Calculated properties

## silicon dioxide (space group Pna2₁), (100)-oriented surface, 10.2 Å thin film
PBE+D3(BJ) results
remark: doubtful: it includes the strain energy of another functional's geometry
specific surface energy: 2.08 J/m^2
experimental value: SiO2 (phase not stated): mean surface energy = 0.287 J/m² (surface free energy in vacuo)

## Mo1 P2 Zr1 (space group P6̄m2), (112̄0)-oriented surface, 8.2 Å thin film
PET-OMAD-S (machine-learned potential) results
specific surface energy: 2.19 J/m^2

## face-centered cubic cobalt, (110)-oriented surface, 6.2 Å thin film
PET-OMat-S (machine-learned potential) results
specific surface energy: 2.51 J/m^2
experimental value: Co (Fm-3m): mean surface energy = 2.282 J/m² (high temperature, near melting point)

## alpha-TeO2 (space group P41212), (001) surface, 9.3 Å film
PBEsol results
specific surface energy: 0.63 J/m^2

## LaLuO3 (space group P21/m), (010) surface, 5.6 Å film
PBE results
specific surface energy: 1.12 J/m^2

## CdPb (space group P-6m2), (11-20) surface, 5.1 Å film
WC results
remark: doubtful: it includes the strain energy of another functional's geometry
specific surface energy: 0.41 J/m^2

## C2 Si1 Ti1 (space group P3m1), (112̄0)-oriented surface, 6.5 Å thin film
RPBE results
remark: doubtful: it includes the strain energy of another functional's geometry
specific surface energy: 1.68 J/m^2

## rutile stannic oxide (space group P4₂/mnm), (100)-oriented surface, 9.7 Å thin film
PBE+D3(BJ) results
remark: doubtful: it includes the strain energy of another functional's geometry
specific surface energy: 1.46 J/m^2

## B2 CoFe, (110)-oriented surface, 6.0 Å thin film
PET-OMat-S (machine-learned potential) results
specific surface energy: 2.35 J/m^2

## FeTeS (space group Pmn21), (100) surface, 9.0 Å film
LDA+U results
remark: doubtful: it includes the strain energy of another functional's geometry
specific surface energy: 1.34 J/m^2

## Au2 Bi1 In1 (space group P6̄m2), (112̄0)-oriented surface, 4.4 Å thin film
PBEsol results
specific surface energy: 0.67 J/m^2

## Al1 Ba2 Sb1 (space group Amm2), (010)-oriented surface, 5.2 Å thin film
PBE+D3(BJ) results
remark: doubtful: it includes the strain energy of another functional's geometry
specific surface energy: 0.71 J/m^2

## ordered Sn₀.₅Ge₀.₅Sb (space group I4̄2d), (110)-oriented surface, 5.7 Å thin film
r2SCAN results
remark: doubtful: it includes the strain energy of another functional's geometry
specific surface energy: 0.08 J/m^2

## bct indium, (001)-oriented surface, 15.7 Å thin film
PBEsol results
specific surface energy: 0.51 J/m^2
experimental value: In (I4/mmm): mean surface energy = 0.6 J/m²

## Al2 In1 N5 Sc2 (space group C2/m), (110)-oriented surface, 5.9 Å thin film
PBE results
specific surface energy: 1.71 J/m^2

## ordered Ga₀.₇₅Al₀.₂₅As (space group Cm), (010)-oriented surface, 7.9 Å thin film
LDA results
specific surface energy: 0.73 J/m^2

## CrB-type VB (space group Cmcm), (001) surface, 5.9 Å film
r2SCAN results
remark: doubtful: it includes the strain energy of another functional's geometry
specific surface energy: 4.03 J/m^2

## HfPd2 (space group I4/mmm), (110) surface, 9.7 Å film
PBE results
specific surface energy: 1.46 J/m^2

## ScCoSi (space group Pnma), (010) surface, 3.9 Å film
PBEsol results
remark: doubtful: it includes the strain energy of another functional's geometry
specific surface energy: 2.15 J/m^2

## rocksalt tantalum monocarbide, (001)-oriented surface, 11.2 Å thin film
MS2 results
remark: doubtful: it includes the strain energy of another functional's geometry
specific surface energy: 1.80 J/m^2
experimental value: TaC (phase not stated): mean surface energy = 1.29 J/m² (1373 K)

## Co1 Fe1 Ru1 Si1 (space group F4̄3m), (110)-oriented surface, 6.0 Å thin film
MACE-MPA-0 (machine-learned potential) results
specific surface energy: 2.03 J/m^2

## LiCuCl2 (space group P3m1), (11-20) surface, 5.8 Å film
PBEsol+D3(BJ) results
remark: doubtful: it includes the strain energy of another functional's geometry
specific surface energy: 0.36 J/m^2

## iron(III) oxide (space group R3̄c), (101̄1)-oriented surface, 7.8 Å thin film
PBEsol results
specific surface energy: 1.65 J/m^2
experimental value: Fe2O3 (haematite, R-3c): mean surface energy = 1.357 J/m² (surface free energy in vacuo)

## manganese phosphide (space group Pnma), (100)-oriented surface, 10.3 Å thin film
CHGNet 0.3.0 (machine-learned potential) results
specific surface energy: 1.24 J/m^2